Calculated properties

compound	symmetry	system	functional	remark	result
transition state of B penetration into the ferromagnetic Ni(100) surface	-	θ_B = 1.8 atoms/nm², between the lowest surface minimum and the lowest subsurface minimum at depth ≤ 2.15 Å	rev-vdW-DF2	-	z(B) − z(top atoms of clean surface) -0.23 Å; B–Ni nearest-neighbour distance 1.84 Å; Bader effective charge of B 0.06 e; ΔM_slab -2.0 μ_B
(0001) surface of α-Al2O3, hydroxylated with 15.3 bridging OH per nm²	-	reaction O-H* + TaF5 → O-TaF4* + HF (first ligand exchange), 1.37 nm² supercell	rev-vdW-DF2//r2SCAN+rVV10	r2SCAN+rVV10 missed its lab check on barriers	activation energy from the adsorbed state 0.72 eV; transition-state energy relative to the separated reactants -1.05 eV; reverse barrier from the adsorbed products 1.01 eV; overall kinetic barrier (largest E_later − E_earlier over all pairs of states, counting desorption) 0.72 eV
nickel monosilicide (NiSi)	Pnma, orthorhombic	pair of substitutional arsenic (replacing silicon) and interstitial hydrogen atoms, MnP-type structure, 96-site supercell, separation 2.20 Å, 3 shared host neighbours, H with 3 Ni and 1 Si neighbours	PBEsol on rescaled r2SCAN geometries	not checked against measurements	E_b (positive if bound) -0.211 eV
elemental silicon (Si)	-	Al_Si–Pt_Si complex, total spin moment of 1 μB in the 0 charge state and 0 μB in the -1 charge state	HSE06	the spin is unsure	total mass-weighted distortion ΔQ (0/-1) 2.58 amu^½ Å; largest shift in atomic position between the relaxed 0 and -1 charge states 0.14 Å
pentatitanium trisilicide (Ti5Si3)	P6_3/mcm, hexagonal	one Cl atom captured by the Si monovacancy, Cl with 9 Ti and 2 Si neighbors, including Si vacancy formation, chemical potentials from gaseous Cl2 for Cl and the pure element for Si	r2SCAN+rVV10 on rescaled r2SCAN geometries	not checked against measurements	solution energy without ZPE correction 1.22 eV; zero-point-corrected dissolution energy (zero-point term from r²SCAN) 1.24 eV
magnesium monoxide (MgO)	-	Ga_Mg–V_O complex, charge 0, spin 1/2, about C4v symmetry, nucleus: O with 5 Mg at 2.03 to 2.11 Å and 1 Ga at 2.23 Å, 2.23 Å from the atom with the most spin, mean of 4 alike	HSE06	-	Fermi contact hyperfine coupling a_iso of ¹⁷O -53.3 MHz; ¹⁷O dipolar hyperfine coupling T (A∥ = a_iso + 2T) -6.47 MHz; electric quadrupole interaction constant eQV_zz/h of O-17 -0.41 MHz; η_EFG 0.43; atomic spin population (Voronoi partitioning) 0.040 electrons; atomic s spin population ρ_s (PAW sphere) 0.006 electrons
MgZnO2 (magnesium zinc oxide)	Pmc2_1, orthorhombic	point defect Ar_i, chemically ordered alloy	DD-RSH-CAM	-	closest argon–magnesium distance, charge state 0 2.22 Å
HCOOH* → COOH* + H*, Ru(0001), 3.1 Me-amd nm⁻² precoverage	-	1.59 nm² cell, Me-amd: N,N'-dimethylacetamidinate	RPBE//rev-vdW-DF2	the reactant is unbound in this method, so this means little	E_TS − E_IS, with the adsorbed reactant as initial state 0.85 eV
initially bare amorphous HfO2, then with 2.5 HCl per nm² added	-	recoil ejection of Hf from the surface, kick along the outward normal to the Hf atom, which has 5 Hf-O and 2 Hf-Cl bonds to the surface and lies 1.56 Å below the highest atom, 1.19 nm² cell at 0 K, one trajectory after a recoil of 19.06 eV, the departing fragment being the kicked atoms with any ligands that hung on them, less any that have broken away	r2SCAN molecular dynamics	may be off, as the trajectory didn't conserve energy well; a learned potential made the glass	backward pull on the departing fragment at 11.8 fs 5.33 eV/Å; backward pull on the departing fragment at 23.8 fs 5.71 eV/Å; backward pull on the departing fragment at 37.3 fs 5.91 eV/Å; backward pull on the departing fragment at 52.3 fs 6.97 eV/Å; backward pull on the departing fragment at 70.3 fs 6.16 eV/Å; backward pull on the departing fragment at 95.8 fs 3.92 eV/Å
amorphous In-Ga-Zn oxide (In:Ga:Zn = 3:2:1)	-	H atom (of a hydroxyl; nearest O at 0.978 and 2.36 Å; its O has Ga at 1.98 Å (which has 4 O), In at 2.17 Å (6 O)) at interstitial H (charge -1; as a hydroxyl; nearest metals Ga at 2.4 Å, In at 2.5 Å, In at 2.8 Å, In at 3.0 Å and In at 3.6 Å)	r2SCAN	such values missed their lab check, which had only other elements; a learned potential made the glass; it may ionize in a larger cell; metals trap two of the electrons, and in HSE06 such forms are almost never as stable as charge +1	nuclear quadrupole coupling constant C_Q of ²H 0.263 MHz; quadrupolar asymmetry 0.08
TS4 of Si-N bond breaking in SiF3-NHCH3 (SiCN cluster model) by F⁻ anion in water	-	3 further explicit waters, etchant at 1 mol/L, associative path; at this point: Si-N breaks	ωB97M-V/SMD//B3LYP-D4	-	Si(central)–N(leaving) Wiberg index 0.05; IAO atomic charge at the Si centre 2.04 e; intrinsic atomic orbital (IAO) charge of the departing nitrogen -0.69 e
bare W(110)	-	O atom (bonded to 3 W of the surface) of reacted SOCl2 (split into S (on W), O (on W) and 2 × Cl (on W)), coverage 0.88 per nm²	PBEsol ΔSCF on r2SCAN+rVV10 geometries	not checked against measurements; other products may be lower	O 1s binding energy shift relative to O bonded to S in gas-phase SOCl2 (work function of the adsorbate-free surface added) -3.50 eV
N vacancy close to the GaN(0001)/Al2SiO5 interface	-	4.1 Å into the GaN from interface 1, the Ga face, (0001), of GaN against Al2SiO5, total charge +1, reaction: the N vacancy + H2 → 2 H on its cations	HSE06	one path at one site in one model; the H2 is bound to the site; more than one step, with one saddle converged; not checked against measurements	E_a,rev 1.81 eV
amorphous In-Zn mixed oxide with a molar In-to-Zn ratio of 1:2	-	O atom (bonded to 2 In and 2 Zn at 2.01 to 2.19 Å), quenched sample no. 7, free of defects	HSE06 on r2SCAN geometries	such values missed their lab check; a learned potential made the glass; the sign means little, as η is near 1	¹⁷O quadrupole coupling constant (C_Q) -3.42 MHz
amorphous In-Ga-Zn-O (In:Ga:Zn = 2:1:3)	-	O atom (bonded to 1 In and 3 Zn; 2.93 Å from the defect) at an O vacancy (charge 0; the missing O was bonded to 3 In and 1 Zn; nearest metals In at 1.9 Å, Zn at 2.3 Å, In at 2.4 Å, In at 2.5 Å and Zn at 2.8 Å)	r2SCAN	not checked against measurements; a learned potential made the glass; it may ionize in a larger cell; with the core hole its sign may differ	O 1s binding energy shift without final-state effects, relative to the O average in the defect-free film -0.25 eV; O 1s BE shift (initial state only, same atom, defective minus pristine) 0.27 eV
clean RuAl(110) surface	-	ordered monolayer of the phosphonic acid C11H25O4P (R-PO(OH)2 → RPO3H* + ½ H2, R = 11-hydroxyundecyl), coverage 3.19 molecules nm⁻², 2 per surface cell	rev-vdW-DF2	r2SCAN+rVV10's magnetism here may be an artefact	total number of gauche linkages in the tails 0 per cell; mean number of surface anchoring bonds 2 per molecule; average O(molecule)–Al(surface) bond distance 1.89 Å; average O(molecule)–Ru(surface) bond distance 2.23 Å
amorphous In-Ga mixed oxide with a molar In-to-Ga ratio of 3:1	-	O atom (bonded to 4 In at 2.12 to 2.29 Å), quenched sample no. 8, free of defects	HSE06 on r2SCAN geometries	such values missed their lab check; a learned potential made the glass	¹⁷O quadrupole coupling constant (C_Q) 2.55 MHz
zinc monoxide (ZnO)	-	Ga_Zn–N_O complex, charge +1, spin 1/2, about Cs symmetry, nucleus: Zn with 3 O at 1.96 to 1.99 Å and 1 N at 2.00 Å, 2.0 Å from the atom with the most spin, mean of 2 alike	r2SCAN on HSE06 geometries	the isotropic part lacks core polarization	isotropic part of the zinc-67 hyperfine coupling -18.4 MHz; axial component (A∥ − A_iso)/2 of the ⁶⁷Zn hyperfine tensor 3.03 MHz
the reaction Co(tmeda)Cl2* → CoCl2* + tmeda* on Si-terminated CoSi2(111) precovered with 6.1 I per nm²	-	1.49 nm² cell, tmeda: tetramethylethylenediamine	harmonic transition-state theory on optB88-vdW//rev-vdW-DF2	the same calculation in rev-vdW-DF2 missed its lab check on clean surfaces' barriers; an adsorbed state may be short-lived; the layer rearranges into a higher form than its reference, and a lower one may exist; the search may have missed a lower arrangement of the layer; getting through the layer probably has a higher barrier; may be too fast, as any rise to the separated fragments isn't counted	log10 of the forward rate constant in s⁻¹ at 200 °C 8.0; log10 of the forward rate constant in s⁻¹ at 300 °C 8.9; log10 of the forward rate constant in s⁻¹ at 400 °C 9.6
hafnium grain-boundary diffusion along the CSL Σ5 (310)[001] symmetric tilt boundary in face-centred cubic rhodium	-	-	RPBE	the same calculation in r2SCAN missed its lab check; may depend on the cell's width	energy barrier for Hf interstitial or interstitialcy migration along [1-30] 1.53 eV
bare tetragonal SrTiO3(001), SrO-ended	-	ordered monolayer of the phosphonic acid C4H11O3P (R-PO(OH)2 → RPO3H* + H*, R = butyl, H* on a surface anion)	BEEF-vdW on rev-vdW-DF2 geometries	this kind of calculation missed its lab check; at one density or more, protons moved, so the layer isn't quite the equation's product; at one density or more, includes a rearrangement of the surface	most stable coverage by energy per molecule (among 2.2, 3.3 and 4.95) 2.20 molecules/nm²
Si0.5Ge0.5(100)-2×1 capped with one Cl per dimer atom	-	etch step Cl2(g) → Cl (held as an anion, near the surface but with no covalent bond to it) + Cl (on its neighbour Si and a further Ge), with the surface's Si-Ge parted (the first reaction of Cl2 near the Si-Si back bond of (*Ge)(*Si)SiCl2; once the site has reacted with 1 Cl2), 1.22 nm² surface cell	HSE06-D3(BJ)//r2SCAN+rVV10	r2SCAN+rVV10 missed its lab check on barriers; a higher saddle may lie on the way; another bond may react more easily; includes the strain of a crowded layer; one random arrangement of the alloy	activation energy from the adsorbed state 0.85 eV; transition-state energy relative to the separated reactants 0.63 eV; reverse reaction barrier 0.16 eV; maximum energy climb along the reaction path, from any state to a later one 0.85 eV
wurtzite AlN	P63mc	Ge on Al's site next to Sc on Al's site, charge 0, spin 1/2, about C1 symmetry, nucleus: Al with 4 N at 1.87 to 1.90 Å, 3.17 Å from the atom with the most spin	PBEsol on HSE06 geometries	this charge is never the stable one	²⁷Al nuclear quadrupole coupling constant (NQCC) -2.20 MHz; atomic spin population (Voronoi partitioning) 0.011 electrons
a free-standing (110) film of 6 cation layers cut from rutile (P42/mnm) TiO2	-	2×1 cell, bare, doped with 1 Ta for Ti and 1 N for O per 38 Å² cell, dopants in the outermost cation layer	one-shot HSE06 on r2SCAN+rVV10 orbitals and geometries	not checked against measurements	solution energy (taking up monoclinic TaON and giving off rutile TiO2) 0.263 eV per Ta